When NiCl/Si-covered δ-Ni2Si(100) (b < a < c, Ni-terminated, 15.3 Si/nm²) (1.05 nm² cell) is calculated with rev-vdW-DF2 (remark: a bond is so stretched that an adsorbate may be little more than its pieces), the d_min(Ni–Si), adsorbate Ni to surface Si is 2.31 Å, the shortest bond from adsorbate Ni to surface Ni is 2.57 Å and the d_min(Cl–Si), adsorbate Cl to surface Si is 2.19 Å.